Crystal & Space group & Case & Method & Remark & Result \\
\hline
Ti4WCo3 & P4/mmm & (110) surface, 10.7 Å film & BEEF-vdW & - & DOS within ~0.2 eV of E$_{F}$ 0.981 states/eV per atom \\
tetragonal HfZr$_{2}$Ga$_{2}$ intermetallic & P4/mbm & (1 0 0) facet, 10.8 Å thick & r2SCAN+SOC & - & DOS within ~0.2 eV of E$_{F}$ 1.157 states/eV per atom \\
tetragonal Sc$_{2}$HfCu intermetallic & P4/mmm & (1 1 0) facet, 8.9 Å thick & r2SCAN+SOC & - & DOS within ~0.2 eV of E$_{F}$ 1.107 states/eV per atom \\
eta-manganese(II) nitride & - & (1 0 1) facet, 5.4 Å thick & DFT-PBEsol & not the ground state; doubtful: the cells may be in different spin or electronic states, so their differences needn't come from the stated change & DOS within ~0.2 eV of E$_{F}$ 0.730 states/eV per atom; spin polarisation of the electronic states near the Fermi level -8.59 %; maximum spin magnetic moment on a single atom 1.167 μB \\
hexagonal YZr$_{3}$ intermetallic & P6$_{3}$/mmc & (0001) facet, 5.2 Å thick & DFT (r2SCAN) & - & DOS within ~0.2 eV of E$_{F}$ 1.667 states/eV per atom \\
MgYAl4 & P-3m1 & (10-10) surface, 14.3 Å film & GAM & - & DOS within ~0.2 eV of E$_{F}$ 0.547 states/eV per atom \\
monoclinic ScZr$_{5}$N$_{6}$ (scandium zirconium nitride) & C2/m & (0 1 0) facet, 4.8 Å thick & DFT-PBEsol & - & DOS within ~0.2 eV of E$_{F}$ 0.604 states/eV per atom \\
tetragonal Mg$_{3}$ScNi$_{4}$ intermetallic & P4/mmm & (1 1 0) facet, 10.9 Å thick & DFT-PBEsol & - & DOS within ~0.2 eV of E$_{F}$ 0.520 states/eV per atom \\